- La2PdZnAs2O2 (P-4m2), +1.6% uniaxial strain along [100]: DFT (PBEsol) lowest zone-center optical phonon frequency (negative if imaginary) 52.99 cm-1
- PtGaSi (F-43m): vdW-DF-cx density of states within about 0.2 eV of the Fermi energy 0.335 states/eV per atom, avg. Fermi velocity vF 9.293 10⁵ m/s